Calculated properties

ordered Sn2.5Ge0.5C2 (R3m), (0001) in-plane biaxial strain of -0.75%; rev-vdW-DF2; lattice constant a 3.643 Å; lattice constant c 47.64 Å; density 6.499 g/cm³; mean distance to the nearest neighbour 2.246 Å; shortest distance from Ge to its first shell of neighbours 2.587 Å; longest distance from Ge to its first shell of neighbours 2.699 Å
GeSb2Te4 (I-4m2), at 3 GPa; GGA-PBEsol; lattice constant a 5.917 Å; lattice constant c 11.61 Å; density 6.754 g/cm³; mean distance to the nearest neighbour 2.908 Å; mean distance from the Te site to its first shell of neighbours 2.956 Å; vs observed: GeSb2Te4 (stable, layered, R-3m) at ambient pressure: density 6.467 g/cm³ (calculated from lattice parameters)
Sb2O5 (P21/c), pressure: 10 GPa; r²SCAN; lattice constant a 9.514 Å; lattice constant b 4.799 Å; lattice constant c 7.063 Å; density 7.103 g/cm³; mean distance to the nearest neighbour 1.921 Å; shortest distance from Sb to its first shell of neighbours 1.871 Å; vs observed: Sb2O5 (C2/c) at ambient pressure: density 6.7 g/cm³
FeGaF5 (Cmcm); PBE+U; lattice constant a 3.767 Å; lattice constant b 10.12 Å; lattice constant c 9.767 Å